Measurements on BaTiO3 (P4mm) find a formation enthalpy of -1659.8 kJ/mol (298 K).
Q: What does r²SCAN+rVV10 give for BaTiO₃ (Pbcm, No. 57) (ISPIN = 1)?
A: The formation energy per atom is -3.4 eV/atom.

Task: estimate the r²SCAN+rVV10 result for CaSiSe₃ (C2/c, No. 15).
Answer: formation energy per atom -1.2 eV/atom